DFT results

According to r²SCAN, an O atom (bonded to 1 In, 1 Ga and 1 Zn; 2.88 Å from the defect) at interstitial H (charge -1; as H on metal; nearest metals Ga at 1.6 Å, Ga at 2.0 Å, In at 2.6 Å, Zn at 3.5 Å and Zn at 3.5 Å) in a-InGaZnO₄ (cooling rate 270 K/ps) (remark: such values missed their lab check; a learned potential made the glass; usually not the lowest form at this charge) has a ¹⁷O quadrupolar coupling constant C_Q of -5.83 MHz and an asymmetry η_Q of the quadrupole coupling tensor of 0.71.